hexagonal HfLi₂ [P6/mmm, #191] / DFT (PBEsol) / bulk modulus 40 GPa